Calculated properties

rev-vdW-DF2 gives Pt(111) with adsorbed CH2N(CH2)CH2 (remark: this method missed its lab check) a formation energy referenced to gas-phase CH4, NH3 and H2 of 1.96 eV.
r2SCAN meta-GGA gives H_i near the m-ZrO2(001)/a-SiO2 interface (distance 0.7 Å into a-SiO2 from interface 1, bonding: 1 O (charge +1), 1 Si (charge -1), E_F = VBM of m-ZrO2, referenced to H2 molecules) (remark: one site in one model; not checked against measurements) a formation energy (q = 0) of 2.28 eV and a formation energy (q = -1) of 3.84 eV.